{"compound": "In5Ga3P6As2", "space_group": "Pm", "system": "neutral P vacancy (site 1 of 6), 32-atom cell", "method": "r2SCAN", "computed highest occupied to lowest unoccupied eigenvalue gap [eV]": 0.000}
{"compound": "CaH2ZnSiO5", "space_group": "Cc", "system": "neutral H vacancy (site 2 of 2), 40-atom cell", "method": "r2SCAN50", "computed highest occupied to lowest unoccupied eigenvalue gap [eV]": 6.717, "total magnetic moment per cell [μ_B]": 1, "largest single-site spin moment (m_max) [μ_B]": 0.415}
{"compound": "AuInTe₂", "space_group": "Pbcn", "system": "Te_In× center, periodic cell with 32 atoms", "method": "rev-vdW-DF2", "computed highest occupied to lowest unoccupied eigenvalue gap [eV]": 0.000}
{"compound": "ordered KCaP₀.₅As₀.₅", "space_group": "P4mm", "system": "Hᵢ× center, periodic cell with 24 atoms", "method": "DD-r2SCANH", "computed highest occupied to lowest unoccupied eigenvalue gap [eV]": 1.252, "total magnetic moment per cell [μ_B]": 1, "largest single-site spin moment (m_max) [μ_B]": 0.269}
{"compound": "GaAl5Sb6", "space_group": "R3", "system": "neutral H interstitial, 48-atom cell", "method": "HSE06", "computed highest occupied to lowest unoccupied eigenvalue gap [eV]": 0.000}
{"compound": "In5P2AsSb2", "space_group": "F222", "system": "Fe substituting for In (next to 4 Sb), 1 in 15", "method": "HSE06", "computed highest occupied to lowest unoccupied eigenvalue gap [eV]": 0.000, "total magnetic moment per cell [μ_B]": 3, "largest single-site spin moment (m_max) [μ_B]": 3.330}
{"compound": "In₂AlAs₂Sb", "space_group": "P1", "method": "LDA", "computed highest occupied to lowest unoccupied eigenvalue gap [eV]": 0.139}
{"compound": "ordered Sc₀.₅Al₀.₅N", "space_group": "P4mm", "system": "Zr_Sc center (site 1 of 3), site fraction 1/12", "method": "PBEsol", "computed highest occupied to lowest unoccupied eigenvalue gap [eV]": 0.000}
{"compound": "Na₃Sn₂F₆Cl", "space_group": "R3̄c", "system": "Ca_Na center (site 2 of 2), site fraction 1/6", "method": "TPSSh", "computed highest occupied to lowest unoccupied eigenvalue gap [eV]": 0.000}
{"compound": "MgHfIr₂", "space_group": "P4/mmm", "system": "Zn_Mg center, site fraction 1/8", "method": "HSE06", "computed highest occupied to lowest unoccupied eigenvalue gap [eV]": 0.000}
{"compound": "Ge₆S₃Se₂Te", "space_group": "Cm", "system": "Al_Ge center (next to 4 S, 1 Se and 1 Te), with 5.56% aluminum", "method": "PBEsol", "computed highest occupied to lowest unoccupied eigenvalue gap [eV]": 0.000}
{"compound": "In₂Ga₅Sb₇", "space_group": "P1", "system": "Sn_Sb center (site 5 of 7), site fraction 1/14", "method": "AM05", "computed highest occupied to lowest unoccupied eigenvalue gap [eV]": 0.000}